{"compound": "AgZrHf2", "space_group": "P4/mmm, #123", "method": "r2SCAN", "resistivity from phonons at 300 K (in the basal plane) [μΩ cm]": 37.10, "resistivity from phonons at 300 K (along c) [μΩ cm]": 58.16, "electron-phonon coupling constant λ": 0.432, "electrons' mean free path at 300 K [nm]": 4.598}
{"compound": "CdBaH2O2At2", "space_group": "Cm, #8", "method": "PBEsol", "remark": "without LO-TO splitting", "top optical phonon [cm-1]": 3575}
{"compound": "ordered In0.2Ga0.8Sb0.6P0.4", "space_group": "Imm2, #44", "method": "HSE06", "volume [Å³/atom]": 26.3}
{"compound": "Mg2Si2PSbAs2", "space_group": "C2", "method": "SevenNet-l3i5 (machine-learned potential)", "transverse speed of sound in a polycrystal [km/s]": 2.362, "elastic Debye temperature [K]": 271.1}
{"compound": "Ga2InN3", "space_group": "Imm2, #44", "system": "(100) plane strained biaxially by +1%", "method": "DD-PBE0", "calculated band gap [eV]": 1.44}
{"compound": "hexagonal yttrium disilicide", "system": "+1.2% uniaxial deformation along [1-100]", "method": "SevenNet-0 (machine-learned potential)", "remark": "without LO-TO splitting", "top optical phonon [cm-1]": 324}
{"compound": "B5N3PAs", "space_group": "Imm2, #44", "system": "pressurized to 8 GPa", "method": "HSE06", "calculated band gap [eV]": 1.22}
{"compound": "TiSe3 (titanium triselenide)", "space_group": "P21/m, #11", "method": "rVV10", "bulk modulus [GPa]": 34}
{"compound": "CsAcS2", "space_group": "P63/mmc", "method": "PBEsol", "remark": "doubtful", "hole mass (harmonic mean over directions) [m_e]": 1.231}
{"compound": "VCo", "space_group": "Pm-3m", "method": "r2SCAN", "net moment [μB/atom]": 0.98}
{"compound": "ZnHgCdSe3", "space_group": "Pmm2, #25", "method": "TASK", "calculated smallest direct gap [eV]": 1.251}
{"compound": "SnCdCu2SSe3", "space_group": "Cm, #8", "system": "+1% uniaxial deformation along [010]", "method": "PBEsol", "calculated band gap [eV]": 0.00}
{"compound": "ScZr3Ga2", "space_group": "P-4m2", "method": "AM05", "density of states within about 0.2 eV of the Fermi level [states/eV per atom]": 0.857}
{"compound": "Zn3STe2", "space_group": "P63mc, #186", "method": "HSE06", "remark": "doubtful: it includes the strain energy of another functional's geometry", "energy of formation [eV/atom]": -0.67}
{"compound": "Sr2IrPtIn4", "space_group": "Amm2", "system": "on the lattice of Sr2CoIrIn4", "method": "PET-OMat-S (machine-learned potential)", "remark": "without LO-TO splitting", "top optical phonon [cm-1]": 151}
{"compound": "Ca4GeP", "space_group": "P4/mmm, #123", "method": "PBEsol", "elastic constant C33 [GPa]": 95.31, "elastic constant C44 [GPa]": 18.75, "Drude plasma energy (mean over directions) [eV]": 2.517, "Drude plasma energy (in the basal plane) [eV]": 2.404, "Drude plasma energy (along c) [eV]": 2.730, "resistivity times mean free path, ρλ (mean over directions) [10⁻¹⁶ Ω m²]": 29.87}